Computed values

reaction Co(tmeda)Cl2* → Co(CH3N(CH2)CH2CH2N(CH3)CH3)Cl2* + H* on Si-terminated CoSi2(111) precovered with 8.1 H per nm², 1.49 nm² cell, tmeda: tetramethylethylenediamine by rev-vdW-DF2 (remark: this method missed its lab check on clean surfaces' barriers; an adsorbed state may be short-lived; it may split as it lands; the layer has a lower arrangement that the search missed; the barrier may be far too high, as the path may not begin at the reactant's lowest pose) -> forward barrier E<sub>a</sub>,fwd, referenced to the adsorbed reactant 2.40 eV
the reaction SiH3CH3* → CH3* + SiH3* on Si-terminated TaSi2(10-12) precovered with 7.9 CH3 per nm², 1.53 nm² cell by r2SCAN+rVV10//rev-vdW-DF2 (remark: the same calculation in rev-vdW-DF2 missed its lab check on clean surfaces' barriers; the surface itself rearranges; the layer rearranges into a lower form than its reference; an adsorbed state may be short-lived; the layer has a lower arrangement that the search missed; the barrier may be too high, as the path starts above the reactants' lowest state; counts from the reactant's rearranged layer; the top may be too high, as its layer is in a higher form than the reactant's; further bonds break past the saddle) -> forward barrier E<sub>a</sub>,fwd, referenced to the adsorbed reactant 2.37 eV
dissociation of adsorbed SiH<sub>4</sub> into adsorbed SiH<sub>3</sub> and H on the Cl-covered, Si-terminated NiSi<sub>2</sub>(111) surface (9.5 Cl nm⁻²), periodic surface cell of 1.15 square nanometres by RPBE//rev-vdW-DF2 (remark: the surface itself rearranges; the layer rearranges into a higher form than its reference, and a lower one may exist) -> forward barrier E<sub>a</sub>,fwd, referenced to the adsorbed reactant 2.41 eV, reverse activation barrier from the separately adsorbed products 1.00 eV, E<sub>TS</sub> − E(gas-phase reactant) 2.50 eV, change in apparent activation energy relative to the clean surface, both measured from the gas phase 1.45 eV
the reaction CNH* → CN* + H* on Si/Ti-terminated Ti5Si3(0001) by optB88-vdW//rev-vdW-DF2 (remark: the same calculation in rev-vdW-DF2 missed its lab check; the program warned about an electronic state; an adsorbed atom has sunk below the surface) -> forward barrier E<sub>a</sub>,fwd, referenced to the adsorbed reactant 0.05 eV
(CH₃)₂NNH₂* → CH₃N(CH₂)NH₂* + H* on Rh(111) already carrying 3.0 × 10¹⁴ PF₃/cm², slab area 1.01 × 10⁻¹⁴ cm² per cell by optB88-vdW//rev-vdW-DF2 (remark: the same calculation in rev-vdW-DF2 missed its lab check on clean surfaces' barriers; the barrier may be too high, as the path starts above the reactants' lowest state; the layer rearranges into a higher form than its reference, and a lower one may exist) -> forward barrier E<sub>a</sub>,fwd, referenced to the adsorbed reactant 1.27 eV, change in apparent activation energy relative to the clean surface, both measured from the gas phase 0.06 eV
the reaction IrCp(CO)2* → Ir(CO)2* + (Cp)* on Ir(211) precovered with 5.5 H per nm², 1.82 nm² cell by r2SCAN+rVV10//rev-vdW-DF2 (remark: the same calculation in rev-vdW-DF2 missed its lab check on clean surfaces' barriers; an adsorbate's ring lies on the surface, and has nearly left its metal; the saddle is mainly another motion than the bond's breaking) -> forward barrier E<sub>a</sub>,fwd, referenced to the adsorbed reactant 0.16 eV
reaction Ru(dmpd)2* → Ru(dmpd)* + dmpd* on Ru(0001), dmpd: 2,4-dimethylpentadienyl by rev-vdW-DF2 (remark: this method missed its lab check; the path may rise further; only an estimate, as no saddle converged) -> forward barrier E<sub>a</sub>,fwd, referenced to the adsorbed reactant 0.30 eV, E<sub>TS</sub> − E(gas-phase reactant) -1.15 eV
reaction Al(CH3CH(CH2)CH3)(Me-amd)* → Al(CH3CH(CH2)CH3)* + Me-amd* on Al/Cu-terminated η2-CuAl(001) (axes b < c < a), Me-amd: N,N'-dimethylacetamidinate by r2SCAN+rVV10//rev-vdW-DF2 (remark: the same calculation in rev-vdW-DF2 missed its lab check; a much lower path may exist) -> forward barrier E<sub>a</sub>,fwd, referenced to the adsorbed reactant 1.16 eV
surface reaction HCO_ads → CH_ads + O_ads on C54-type TiSi<sub>2</sub>(131) terminated by both Si and Ti atoms (axis convention a < b < c) by r2SCAN+rVV10//rev-vdW-DF2 (remark: the same calculation in rev-vdW-DF2 missed its lab check) -> forward barrier E<sub>a</sub>,fwd, referenced to the adsorbed reactant 0.94 eV
reaction C2* → 2 C* on Al/Co-terminated CoAl(110) precovered with 6.6 AlCl per nm², periodic surface cell of 0.91 square nanometres by r2SCAN+rVV10//rev-vdW-DF2 (remark: the same calculation in rev-vdW-DF2 missed its lab check on clean surfaces' barriers; the slab's lower magnetic state isn't used) -> forward barrier E<sub>a</sub>,fwd, referenced to the adsorbed reactant 2.32 eV, reverse activation barrier from the separately adsorbed products 2.55 eV, change in apparent activation energy relative to the clean surface, both measured from the gas phase 1.23 eV
elementary step CH<sub>3</sub>CH<sub>2</sub>I* → C<sub>2</sub>H<sub>5</sub>* + I* on EtCp-covered Mo(110) (2.3 EtCp nm⁻²), periodic surface cell of 1.75 square nanometres by RPBE//rev-vdW-DF2 (remark: the barrier may be too high, as the path starts above the reactants' lowest state; the barrier may be too low, as DFT didn't follow the whole path; the reactant is unbound in this method, so this means little) -> forward barrier E<sub>a</sub>,fwd, referenced to the adsorbed reactant 0.56 eV
reaction Rh(CH2CHCH2)(CO)2* → Rh(CH2CHCH2)(CO)* + CO* on Si-terminated MnP-type RhSi(011) (axes b < a < c) precovered with 20.2 Rh per nm², periodic surface cell of 1.58 square nanometres by RPBE//rev-vdW-DF2 (remark: an adsorbed state may be short-lived; it may split as it lands; the surface itself rearranges; the top lies below the separated reactants or products) -> forward barrier E<sub>a</sub>,fwd, referenced to the adsorbed reactant -0.15 eV
the reaction AlH2(N(CH3)2)* → AlH(N(CH3)2)* + H* on Al-terminated NiAl(100) by rev-vdW-DF2 (remark: this method missed its lab check) -> forward barrier E<sub>a</sub>,fwd, referenced to the adsorbed reactant 0.40 eV, E<sub>TS</sub> − E(gas-phase reactant) -2.70 eV
elementary step Si<sub>3</sub>H<sub>8</sub>* → SiH<sub>3</sub>SiH<sub>2</sub>SiH<sub>2</sub>* + H* on the Ni/Si-terminated NiSi(111) surface precovered by 1.3 iPr-amd nm⁻², 1.54 nm² cell, iPr-amd: N,N'-diisopropylacetamidinate by r2SCAN+rVV10//rev-vdW-DF2 (remark: the same calculation in rev-vdW-DF2 missed its lab check on clean surfaces' barriers; an adsorbed state may be short-lived; only a state on top of the layer, and a chemisorbed one may have been missed; it may split as it lands; getting through the layer probably has a higher barrier; the top lies below the separated reactants or products) -> forward barrier E<sub>a</sub>,fwd, referenced to the adsorbed reactant -0.17 eV
dissociation of adsorbed C<sub>2</sub>H<sub>5</sub> into adsorbed CH<sub>3</sub>CH and H on the C-covered, Al-terminated Al<sub>3</sub>Ti(110) surface (10.7 C nm⁻²), periodic surface cell of 1.4 square nanometres by rev-vdW-DF2 (remark: this method missed its lab check on clean surfaces' barriers; the surface itself rearranges; the layer rearranges into a lower form than its reference; the layer has a lower arrangement that the search missed; the barrier may be too high, as the path starts above the reactants' lowest state; counts from the reactant's rearranged layer; the top may be too high, as its layer is in a higher form than the reactant's; may include a further rebuilding of the surface) -> forward barrier E<sub>a</sub>,fwd, referenced to the adsorbed reactant 1.87 eV
CH<sub>3</sub>NC(CH)N* → CH<sub>3</sub>NCCH* + N* on Al/Cu-terminated θ-CuAl<sub>2</sub>(101) by optB88-vdW//rev-vdW-DF2 (remark: the same calculation in rev-vdW-DF2 missed its lab check; the surface itself rearranges) -> forward barrier E<sub>a</sub>,fwd, referenced to the adsorbed reactant 1.10 eV
reaction Al(CH3)* → Al* + CH3* on Al-terminated D023-ZrAl3(110) by optB88-vdW//rev-vdW-DF2 (remark: the same calculation in rev-vdW-DF2 missed its lab check) -> forward barrier E<sub>a</sub>,fwd, referenced to the adsorbed reactant 0.82 eV
reaction Mo(N(CH3)2)4* → Mo(N(CH3)2)3* + N(CH3)2* on Si-terminated tetragonal MoSi2(112) precovered with 19.4 Mo per nm², periodic surface cell of 1.65 square nanometres by RPBE//rev-vdW-DF2 -> forward barrier E<sub>a</sub>,fwd, referenced to the adsorbed reactant 0.24 eV, E<sub>TS</sub> − E(gas-phase reactant) -1.79 eV
the reaction Si2H6* → SiH3SiH2* + H* on Si-terminated NbSi2(10-12) precovered with 13.7 Si per nm², 1.53 nm² cell by r2SCAN+rVV10//rev-vdW-DF2 (remark: the same calculation in rev-vdW-DF2 missed its lab check on clean surfaces' barriers; the layer has a lower arrangement that the search missed) -> forward barrier E<sub>a</sub>,fwd, referenced to the adsorbed reactant 0.56 eV, reverse activation barrier from the separately adsorbed products 1.68 eV, E<sub>TS</sub> − E(gas-phase reactant) 0.14 eV
fragmentation of adsorbed CCHCHCC into CHCC and CHC adspecies on Si-terminated Mo<sub>5</sub>Si<sub>3</sub>(110) by optB88-vdW//rev-vdW-DF2 (remark: the same calculation in rev-vdW-DF2 missed its lab check) -> forward barrier E<sub>a</sub>,fwd, referenced to the adsorbed reactant 1.91 eV
reaction Sc(Me-amd)Cp2* → ScCp2* + Me-amd* on Sc/Si-terminated ScSi(010) (axes c < a < b), Me-amd: N,N'-dimethylacetamidinate by r2SCAN+rVV10//rev-vdW-DF2 (remark: the same calculation in rev-vdW-DF2 missed its lab check; an adsorbate's ring lies on the surface, and has nearly left its metal) -> forward barrier E<sub>a</sub>,fwd, referenced to the adsorbed reactant 0.84 eV
dissociation of adsorbed TaCl<sub>5</sub> into adsorbed TaCl<sub>4</sub> and Cl on the H-covered, Al-terminated Al<sub>3</sub>Ta(110) surface (17.2 H nm⁻²), periodic surface cell of 1.4 square nanometres by r2SCAN+rVV10//rev-vdW-DF2 (remark: the same calculation in rev-vdW-DF2 missed its lab check on clean surfaces' barriers; the surface itself rearranges; it may split as it lands; the search may have missed a lower arrangement of the layer; may include a further rebuilding of the surface) -> forward barrier E<sub>a</sub>,fwd, referenced to the adsorbed reactant 0.10 eV
HCl* → Cl* + H* on Si-terminated tetragonal WSi<sub>2</sub>(112) with 8.0 Cl/nm² precoverage, periodic surface cell of 1.24 square nanometres by r2SCAN+rVV10//rev-vdW-DF2 (remark: the same calculation in rev-vdW-DF2 missed its lab check on clean surfaces' barriers; the surface itself rearranges; the layer rearranges into a lower form than its reference; the layer has a lower arrangement that the search missed; counts from the reactant's rearranged layer; may include a further rebuilding of the surface) -> forward barrier E<sub>a</sub>,fwd, referenced to the adsorbed reactant 0.59 eV
loss of one H atom from adsorbed AlHF to the Al/Ru-terminated RuAl(110) surface, leaving AlF* and H* by RPBE//rev-vdW-DF2 (remark: the top lies below the separated reactants or products) -> forward barrier E<sub>a</sub>,fwd, referenced to the adsorbed reactant 0.04 eV